Compound & Case & Functional & Remark & Hf 4f7/2 chemical shift referenced to the substrate's own Hf 4f7/2 line [eV] & Initial-state contribution to the Hf 4f7/2 core-level shift relative to the substrate peak [eV] & Hf 4f7/2 core-level shift from the substrate line (final-state part only) [eV] \\
\hline
clean (001)-oriented monoclinic HfO$_2$ surface & surface Hf atom (bonded to 4 O and 2 H, and to Si of the adsorbate; 0.8 Å below the adsorbate-free surface's top heavy atom) beside intact adsorbed Si2H6, coverage 0.95 × 10¹⁴ cm⁻² & r2SCAN ΔSCF on r2SCAN+rVV10 geometries & its lab check passed, but had no case like this; the surface is metastable, as it has a lower form; at best metastable, as a reacted form is lower; a bond of the surface opens; less sure for a transition metal in a compound & -0.18 & -0.21 & 0.03 \\